[DFT-HSE06] monoclinic ZrO2 [P2_1/c], Ru-for-Zr substitution, charge 0, spin 1, about C1 symmetry, nucleus: Zr with 7 O at 2.06 to 2.30 Å, 3.34 Å from the atom with the most spin (remark: hardly checked against measurements for such a metal; the isotropic part is numerically unsure by about 3 MHz; the isotropic part lacks core polarization): isotropic ⁹¹Zr hyperfine coupling a = -7.36 MHz